At the ωB97M-V/SMD//B3LYP-D4 level, H₃PO₄-induced splitting of Si(OH)₃-OSiH₃ (SiO₂ model cluster) at its Si–O bond under aqueous conditions (3 extra explicit H2O, [etchant] = 1 M, associative pathway) (remark: this method missed its lab check) shows a Gibbs free energy of activation ΔG‡ at 25 °C for the greatest climb from the reactants or any previously reached minimum of 69.3 kJ mol⁻¹, a log10 of the per-bond transition state theory rate in s⁻¹ at 25 °C in 1 M etchant of 0.7 and a dilute-limit log k at 25 °C (k = second-order Eyring rate constant per bond in M⁻¹ s⁻¹) of 0.7. At the ωB97M(2) with measured sublimation enthalpies and rev-vdW-DF2's formation energy of the solid level, the reaction Ni(dmap)2(g) + 2 SiH2I2(g) → NiSi2(s) + 2 CH3N(CH3)CH2C(CH3)O(g) + H2(g) + 4 HI(g) (dmap: 1-dimethylamino-2-propoxide) (remark: the same calculation in ωB97M-V missed its lab check) shows a ΔH(298 K) of reaction of 2.83 eV. According to r2SCAN+rVV10, the reaction O-H* + HfCl4 → O-HfCl3* + HCl on OH-terminated monoclinic HfO₂(-111) (2.3 terminal and 2.3 bridging OH nm⁻²) (1.31 nm² of surface per supercell) has a product-state length of the newly formed Hf–O bond of 1.88 Å. At the HSE level, Al_In in free-standing monolayer InSe (remark: such sites, shapes and spins missed their lab check) shows an overall spin moment when the charge is 0 of 0.0 μB, a nearest-neighbour Al–Se distance in charge state 0 of 2.44 Å and a Bader charge on Al (q = 0) of 1.96 e. According to HSE06 on r2SCAN+rVV10 geometries, rock-salt GaN co-doped with 16.7 at.% Zn and 16.7 at.% Hf (cation basis) (zero stress, one Ga₃₂Zn₈Hf₈N₄₈ special quasirandom structure (SQS)) (remark: the same calculation in r2SCAN+rVV10 missed its lab check) has an energy difference from the wurtzite phase, E − E_wurtzite of 573.3 meV per formula unit. At the r2SCAN-D4//PBE0-D3(BJ) level, the gas-phase reaction [GaH2F]2 → 2 GaH2F (remark: not checked against measurements) shows an enthalpy of dissociation at 298 K of 167.9 kJ mol⁻¹. At the RPBE level, a substitutional Li dopant in face-centered cubic Pt (remark: the same calculation in PBEsol missed its lab check) shows a relaxation volume ΔV_rel of -3.7 Å3, a biaxial strain coefficient of the formation energy, (111) plane, tensile strain positive of 40 meV/% and a strain derivative of the defect formation energy under uniaxial tension along [100] of 9 meV/%. At the GGA-PBEsol level, Sn on Ga's site in wurtzite GaN (P63mc) (charge +1) shows an interatomic separation r(Sn-N) for the 3 N atoms closest to Sn of 2.04 Å, a longitudinal force constant Φ_L(Sn–N) for the 3 N atoms nearest to Sn of 12.4 eV/Å², a Sn–N distance (4th nearest N atom) of 2.05 Å and a bond-stretching force constant k between Sn and its 4th closest N atom of 11.5 eV/Å². At the RPBE//rev-vdW-DF2 level, the H-transfer step from adsorbed HN(CH₃)₂ to the Ru(10-11) surface, HN(CH₃)₂* → CH₃NHCH₂* + H* (remark: not checked against measurements) shows a reaction energy at infinite separation of the adsorbed species of -0.20 eV. According to ωB97X-D3(BJ), TS(IrH(CO)₃ + NH₃ → IrH₂(NH₂)(CO)₃, gas-phase oxidative addition) (on the singlet surface) has an interatomic distance R(N-H) of the cleaving bond of 1.45 Å, a MBO of the breaking N–H bond of 0.31, a length of the forming Ir–N bond of 2.16 Å, a Mayer bond order (MBO) of the Ir–N bond being formed of 0.58, a length of the forming Ir–H bond of 1.66 Å and a Mayer bond order (MBO) of the Ir–H bond being formed of 0.56. At the r2SCAN+rVV10//rev-vdW-DF2 level, the reaction Co(Me-amd)2* + H* → Co(Me-amd)* + HMe-amd* on Si-terminated CoSi2(111) (HMe-amd: N,N'-dimethylacetamidine, Me-amd: N,N'-dimethylacetamidinate) (remark: this method puts whole depositions too far uphill) shows a reaction energy at infinite separation of the adsorbed species of -0.61 eV. At the GGA-PBEsol level, polar orthorhombic (Pca21) HfO₂ with In on 12.5% of the cation sites and compensating vacancies on 3.12% of the O sites (no applied stress, one quasirandom Hf₂₈In₄O₆₂ supercell, single-domain homogeneous reversal, Pbcm-mediated, O crossing from one side of the cation planes to the other) (remark: the same calculation in r2SCAN+rVV10 missed its lab check; real films switch at far lower fields) shows a forward intrinsic coercive field (maximum-slope estimate from the switching path) of 16.9 MV/cm and an intrinsic coercive field from the maximum slope of the switching path, backward of 17.4 MV/cm. According to DFT-LDA, HfO₂ in the tetragonal P42/nmc structure with Gd replacing 12.5% of the cations, charge-balanced by vacancies on 3.12% of the O sites (+2% biaxial strain relative to the polar phase's (111) plane, lowest-energy orientation for this phase, one Hf₂₈Gd₄O₆₂ SQS cell) (remark: the same calculation in r2SCAN+rVV10 missed its lab check; the tetragonal cell is distorted, and is tetragonal only on average) has a one third of the trace of the static dielectric tensor at fixed strain of 32.5, a strain-clamped static relative permittivity normal to the film, c axis at about 55° to the normal of 25.6, a lowest eigenvalue of the clamped static dielectric tensor of 24.4, an intermediate principal value of the clamped static dielectric tensor of 31.2 and a largest principal static dielectric constant at fixed strain of 41.9. At the r2SCAN+rVV10 level, the SiCl₄ adsorption complex on clean Cu(110) (coverage 0.93 × 10¹⁴ cm⁻², molecular state) (remark: at best metastable, as a reacted form is lower in r2SCAN+rVV10) shows a surface preparation energy (distortion to the adsorption geometry) of 0.02 eV, a distortion energy of the adsorbate, E_dist,ads of 0.01 eV, an interaction energy of the deformed adsorbate and surface of -0.67 eV, a non-local dispersion part of the adsorption energy of -0.42 eV, a zero-point energy change upon adsorption (ΔZPE) of 0.01 eV and a highest harmonic ν̃ of the adsorbate of 616 cm^-1. At the ωB97M-V//ωB97X-D3(BJ) level, gaseous B(OH)2 (name: dihydroxoboron) shows a ΔE_relax (cation, neutral geometry → cation geometry) of -1.69 eV and a change in anion energy upon geometry optimization from the neutral structure of -0.24 eV. According to r2SCAN on r2SCAN+rVV10 geometries, a surface Mo atom (bonded to O and 10 Mo, and to C of the adsorbate; 1.0 Å below the adsorbate-free surface's top heavy atom) beside intact adsorbed CO on 0.5 ML O(3-fold hollow)/Mo(110)-(2×1) (coverage = 0.89/nm2) has a Bader atomic charge q(Mo) in the electronic ground state of 0.62 e and a Bader charge on core-ionised Mo, counting the hole's positive charge of 0.17 e.